First-principles data

crystal & space group & case & functional & remark & result \\
\hline
HfTa5C6 & P4/mmm & neutral Hf-on-Ta antisite (site 2 of 3), 48-atom cell, from the pure elements & r²SCAN+SOC & doubtful: it includes the strain energy of another functional's geometry & ΔEf -0.9 eV \\
Zr₂PtSi₂Ge & Pmn2₁ & - & HSEsol & - & density of states N(E) averaged over approximately EF ± 0.4 eV 0.276 states/eV per atom \\